Crystal, Symmetry, Theory, Cell volume per atom [Å^3/atom]
orthorhombic Au-Bi compound Au₃Bi, No. 59, DFT (PBEsol), 20.3